Simulation summary

C₆H₆S₆ (space group P2₁/c) by r2SCAN+rVV10 → shear modulus 6.7 GPa, Young's modulus 17.3 GPa, Poisson ratio 0.29, density 1.89 g/cm³, hydrostatic bulk modulus 13.9 GPa, universal anisotropy index 2.2
AgNi2S3 (space group P-3m1) by DFT (r2SCAN) → shear modulus 26.1 GPa, Young's modulus 69.9 GPa, Poisson ratio 0.34, density 5.47 g/cm³, hydrostatic bulk modulus 70.8 GPa, universal anisotropy index 1.9
MgAg₆Zn (space group P6̄m2) by DFT (r2SCAN) → shear modulus 27.5 GPa, Young's modulus 75.3 GPa, Poisson ratio 0.37, density 9.03 g/cm³, hydrostatic bulk modulus 95.6 GPa, universal anisotropy index 0.65
Gd₂OSe₂ (space group Pnma) by DFT (r2SCAN) → shear modulus 31.4 GPa, Young's modulus 82.1 GPa, Poisson ratio 0.31, density 7.14 g/cm³, hydrostatic bulk modulus 69.8 GPa, universal anisotropy index 0.50
Pd₃AuBi₆Sb₂ (space group R3̄) by r2SCAN+rVV10 → shear modulus 22.9 GPa, Young's modulus 63.1 GPa, Poisson ratio 0.38, density 11 g/cm³, hydrostatic bulk modulus 84.8 GPa, universal anisotropy index 0.66
Ag₂InGaO₄ (space group P3̄m1) by DFT (r2SCAN) → shear modulus 35.5 GPa, Young's modulus 98.1 GPa, Poisson ratio 0.38, density 7.23 g/cm³, hydrostatic bulk modulus 134 GPa, universal anisotropy index 6.8
Sc₃Ni₇Ga₂ (space group R3̄m) by DFT (r2SCAN) → shear modulus 74.8 GPa, Young's modulus 193 GPa, Poisson ratio 0.29, density 6.99 g/cm³, hydrostatic bulk modulus 154 GPa, universal anisotropy index 0.22
BaAg₂SnSe₂S₂ (space group C2) by r2SCAN+rVV10 → shear modulus 16.0 GPa, Young's modulus 42.2 GPa, Poisson ratio 0.32, density 5.49 g/cm³, hydrostatic bulk modulus 36.7 GPa, universal anisotropy index 0.61